{"formula": "Fe2Mn3Pt2Ni", "sg": "Amm2, No. 38", "xc": "PET-OMat-S (machine-learned potential)", "remark": "doubtful: it relaxed to a cell whose proportions differ from the given one's by over 8%", "bulk modulus [GPa]": 112}
{"formula": "Ta2N", "sg": "P-31m", "xc": "rSCAN", "calculated band gap [eV]": 0.00, "experiment": "Ta2N (hexagonal, P63/mmc): band gap 0 eV (metallic, no gap)"}